Computed values

1. t-HfO2, (100) face, 8.9-Å-thick slab: optB88-vdW (remark: doubtful: the cell's symmetry or starting geometry may have kept it from a lower structure) VBM depth below vacuum 5.5 eV
2. SrSeO4 (space group I41/a), (001) face, 9.1-Å-thick slab: HLE17 VBM depth below vacuum 9.0 eV
3. RhAsP (space group P21), (100) face, 16.2-Å-thick slab: DFT-PBEsol VBM depth below vacuum 5.2 eV
4. SiP (space group R3m), 2D sheet, layer count 2: HSE06+D3 VBM depth below vacuum 6.0 eV
5. NaMn3O6 (space group C2/m), (010) face, 12.6-Å-thick slab: DFT-HSE06 VBM depth below vacuum 4.8 eV
6. In3Ga2P3Sb2 (space group Cm), (010) face, 4.2-Å-thick slab: DFT-HSE06 VBM depth below vacuum 5.6 eV
7. SrTa2O6 (space group P-31m), (10-11) surface, 10.4 Å film: DFT-PBEsol VBM depth below vacuum 7.2 eV
8. IrPTe (space group P213), (001) face, 15.1-Å-thick slab: DFT (LDA) VBM depth below vacuum 5.2 eV
9. Rb3LuF6 (space group C2/m), (010) face, 6.6-Å-thick slab: rev-vdW-DF2 VBM depth below vacuum 6.1 eV
10. PbSO3 (space group P21/m), (010) surface, 5.3 Å film: revTPSS VBM depth below vacuum 6.2 eV
11. Ca2ScOsO6 (space group P21/c), (010) surface, 11.2 Å film: HISS (remark: not the ground state) VBM depth below vacuum 6.5 eV
12. MgCd2HgTe4, (11-20) thin film, roughly 9 Å in thickness, outermost Te sites occupied by S: DFT (LDA) VBM depth below vacuum 5.8 eV
13. GaBNP, 2D sheet: DFT-HSE06 VBM depth below vacuum 5.9 eV
14. Al2GaB3N6 (space group P31m), (10-10) surface, 8.6 Å film: HSE06@PBE VBM depth below vacuum 6.0 eV
15. GaAl2N2P (space group P3m1), (11-20) face, 10.0-Å-thick slab: DFT-r2SCAN VBM depth below vacuum 4.7 eV
16. HfTe4 (space group P4/mcc), (110) face, 9.2-Å-thick slab: WC VBM depth below vacuum 4.6 eV
17. Na2TiO3 (space group C2/c), (001) face, 10.0-Å-thick slab: DFT-PBEsol VBM depth below vacuum 5.1 eV
18. Bi3PS3 (space group P21/m), (010) face, 4.1-Å-thick slab: DFT-r2SCAN VBM depth below vacuum 5.3 eV
19. Ca2Cr3O8 (space group C2/m), (110) face, 10.2-Å-thick slab: DFT-r2SCAN VBM depth below vacuum 4.7 eV
20. GaNbO4 (space group I41md), (110) face, 4.6-Å-thick slab: DFT-PBEsol VBM depth below vacuum 7.9 eV
21. Cs2TeCl4Br2 (space group I4/mmm), (100) face, 15.1-Å-thick slab: HISS VBM depth below vacuum 7.0 eV
22. NaBaHgBi (space group F-43m), (110) face, 8.5-Å-thick slab: DFT-r2SCAN VBM depth below vacuum 3.5 eV
23. Ca5Se4Te (space group I4/m), (001) surface, 9.0 Å film: PBEsol+D3 VBM depth below vacuum 4.5 eV
24. AcCN2F (space group P21/m), (010) face, 10.3-Å-thick slab: DFT-r2SCAN VBM depth below vacuum 4.6 eV
25. ordered Cd0.5Zn0.5O (space group Pna21), (010) face, 13.7-Å-thick slab: DFT (LDA) VBM depth below vacuum 6.1 eV
26. BeH2 (space group I-42d), (110) surface, 8.3 Å film: mTASK VBM depth below vacuum 8.7 eV
27. Li2ReBr6 (space group P-31m), 2D sheet, 1 monolayer: rVV10 (remark: not the ground state) VBM depth below vacuum 6.4 eV
28. ordered ReS1.5Se0.5 (space group P-1), 2D sheet, layer count 2: HSE06+D3(BJ) VBM depth below vacuum 6.1 eV
29. CuP2BiSe6 (space group R-3), 2D sheet, 1 monolayer: DFT (LDA) (remark: doubtful) VBM depth below vacuum 6.0 eV
30. CsLiZrF6 (space group P312), (11-20) face, 8.2-Å-thick slab: DFT-HSE06 VBM depth below vacuum 8.5 eV
31. β-B2O3 (space group Cmc21), (010) face, 6.9-Å-thick slab: DFT-PBEsol VBM depth below vacuum 7.9 eV
32. Ba2AuP (space group R3m), (11-20) surface, 4.6 Å film: DFT-r2SCAN VBM depth below vacuum 3.0 eV